Compound & Space group & Method & Remark & BaSi2–SrSi2 mixing energy (Pnma endmembers as reference) [meV per atom] \\
\hline
BaSr7Si16 & Pm & rev-vdW-DF2 & doubtful: it includes the strain energy of another functional's geometry & 12.57 \\